DFT results

When a Ga atom (with a share of the trapped electrons; neighbours O at 1.86, 1.95 and 1.96 Å; nearest metal Zn at 2.80 Å; 3.11 Å from the defect) at an O vacancy holding one H (charge -1; as H on metal; the missing O was bonded to 2 Ga and 1 Zn; nearest metals Ga at 1.9 Å, Zn at 2.5 Å, Ga at 2.9 Å, Ga at 3.1 Å and In at 3.6 Å) in amorphous InGaZnO$_4$ is calculated with r2SCAN (remark: not checked against measurements; a learned potential made the glass; metals trap two of the electrons, and in HSE06 such forms are almost never as stable as charge +1; includes a lasting rearrangement of the glass; without the cell's charged background, about 0.2 eV higher per unit of positive charge; with the core hole its sign may differ), the ΔE$_B$(Ga 1s, initial state) with respect to the pristine-film Ga average is 0.14 eV and the ΔE$_B$(Ga 1s, initial state) with respect to the same site in the defect-free cell is 0.35 eV.